Task: estimate the SCAN result for ScInO3(11-20) (R3c) (10.7 Å thick film).
Answer: ionization potential 6.78 eV

Task: estimate the r2SCAN result for BaSnS2(010) (P21/c) (12.1 Å thick film).
Answer: average nearest-neighbor distance ⟨dNN⟩ 2.693 Å, slab thickness between the outermost nuclei 9.223 Å and shortest nearest-neighbor distance 2.515 Å

Task: estimate the LDA result for a nanosheet of NbW2S4Se2 (Cm) (2-layer-thick film) (remark: doubtful).
Answer: electron work function 6.09 eV

Q: What does PBE give for a neutral vacancy on the Si sublattice in β-Lu2Si2O7 (33-atom supercell)?
A: The total spin magnetic moment of the cell is 2 μ_B and the largest local magnetic moment (spin contribution) is 0.658 μ_B.